Computed values

1. Mo2W in Cmcm: DFT (PBEsol) resistivity ρ at 300 K 6 uOhm cm
2. C2Nb2Ti in R-3m: DFT (PBEsol) resistivity ρ at 300 K 25 uOhm cm
3. Nb5Ta2 in R-3m: DFT (PBEsol) resistivity ρ at 300 K 19 uOhm cm
4. CSi7 in Amm2, biaxial ε_∥ = -3%, (010) plane: DFT (PBEsol) resistivity ρ at 300 K 50 uOhm cm
5. AgAu6 in P4/mmm: DFT (PBEsol) resistivity ρ at 300 K 5 uOhm cm
6. WRu2Li in Fm-3m: DFT (PBEsol) resistivity ρ at 300 K 21 uOhm cm
7. Al4MgPd5 in P4/mmm: DFT (PBEsol) resistivity ρ at 300 K 9 uOhm cm
8. CaScCu2Ga2 in P-3m1: r2SCAN meta-GGA resistivity ρ at 300 K 17 uOhm cm
9. Ge2NbSi4Ti2 in C222: r2SCAN meta-GGA resistivity ρ at 300 K 15 uOhm cm
10. ZrAu in P4/mmm, on the lattice of TiAu: r2SCAN meta-GGA resistivity ρ at 300 K 10 uOhm cm
11. Ba2CaCuSr in P4/mmm, with the lattice vectors of Ba2SrCaAg: DFT (PBEsol) resistivity ρ at 300 K 39 uOhm cm
12. NbTa2W3 in Cmmm: DFT (PBEsol) resistivity ρ at 300 K 7 uOhm cm
13. Al4HfTi2 in I4/mmm: DFT (PBEsol) resistivity ρ at 300 K 32 uOhm cm
14. PSc2Se in R-3m: DFT (PBEsol) resistivity ρ at 300 K 16 uOhm cm
15. Ca2Cu3Sb in R-3m: DFT (PBEsol) resistivity ρ at 300 K 27 uOhm cm
16. Ba2GaO4 in I4/mmm: r2SCAN meta-GGA (remark: doubtful) resistivity ρ at 300 K 91 uOhm cm